Computed values

With r²SCAN, we obtain for SnGeSeTe (space group R3m) (at 1 GPa) a lowest zone-center optical phonon frequency (negative if imaginary) of 62.05 cm-1, an isotropic average of the lattice thermal conductivity tensor at room temperature of 2.105 W/(m K), an in-plane (⊥ c) lattice thermal conductivity at room temperature of 2.518 W/(m K), a lattice thermal conductivity parallel to c (300 K) of 1.278 W/(m K) and a mean phonon thermal conductivity κ_ph at room temperature, excluding phonon-isotope scattering of 2.137 W/(m K).

With mBEEF, we obtain for SnInBaH (space group P3m1) a calculated band gap of 0.29 eV.

With r²SCAN, we obtain for CrRh4CuGa2 (space group P4/mmm) (at 10 GPa) a net magnetization of 0.00 μB/atom.

With r²SCAN, we obtain for BeCdSnSiP4 (space group I-4) a lowest zone-center optical phonon frequency (negative if imaginary) of 95.39 cm-1, a mean high-frequency relative permittivity of 9.799 and a long-wavelength refractive index n_∞ averaged over polarisation directions of 3.130.

With r²SCAN, we obtain for Ag4CuRh (space group Pmmm) a net magnetization of 0.12 μB/atom.

Calculations on AgAuCa2 (space group Fm-3m) with LDA+SOC yield a N(E) within ~0.2 eV of E_F of 0.624 states/eV per atom and a ⟨v_F⟩ of 6.005 10⁵ m/s.

Calculations on V2Ta2CN3 (space group Pm) with MACE-MPA-0 (machine-learned potential) (remark: without LO-TO splitting) yield a highest optical phonon frequency at Γ of 571 cm-1.

With HSE06, we obtain for ZnCdSi2SbP3 (space group P1) (at 8 GPa) a cell volume per atom of 20.2 Å³ per atom.